Crystal & Case & Theory & Remark & Quadrupole coupling C_Q of ⁷¹Ga [MHz] & Field-gradient asymmetry η \\
\hline
InGaZnO4 (amorphous, low density, 5.53 g/cm³) & Ga atom (bonded to 4 O; 3.88 Å from the defect) at an O vacancy (charge 0; the missing O was bonded to 2 Ga and 2 Zn; nearest metals Ga at 1.2 Å, Zn at 1.8 Å, Zn at 1.9 Å, Ga at 2.6 Å and Ga at 2.9 Å) & r2SCAN & such values missed their lab check; a learned potential made the glass & -7.5 & 0.64 \\